| Compound | System | Method | Mean Born effective charge of Ho [e] | Mean Born effective charge of Hf [e] | Mean Born effective charge of O [e] |
|---|---|---|---|---|---|
| holmium-doped HfO2, monoclinic P21/c polymorph, 12.5% cation-site substitution, 3.12% of O sites vacant as compensation | fully relaxed Hf28Ho4O62 supercell, one special quasi-random structure | r²SCAN+rVV10 | 3.89 | 5.07 | -2.54 |